DFT results

With harmonic transition-state theory on optB88-vdW//rev-vdW-DF2, we obtain for the loss of one H atom from adsorbed CH3OH to the Ru(0001) surface, leaving CH2OH* and H*, at a fluorine precoverage of 11.8 atoms per nm² (simulation cell of 1.02 nm² in the surface plane) (remark: the same calculation in rev-vdW-DF2 missed its lab check on clean surfaces' barriers; the barrier may be too high, as the path starts above the reactants' lowest state; any barrier to entering the layer is left out) a log10 of the reaction probability per collision from the gas (300 °C, if the layer doesn't block it) of -5.2.

Calculations on the reaction MoO2I2* → MoOI2* + O* on Mo(321) precovered with 7.2 CO per nm² (1.11 nm² cell) with harmonic transition-state theory on r²SCAN+rVV10//rev-vdW-DF2 (remark: the same calculation in rev-vdW-DF2 missed its lab check on clean surfaces' barriers; the saddle has no imaginary mode on a rigid slab; the surface itself rearranges; the layer rearranges into a higher form than its reference, and a lower one may exist; may be too fast, as any rise to the separated fragments isn't counted) yield a log10 of the reaction probability per collision from the gas (300 °C, if the layer doesn't block it) of 0.0.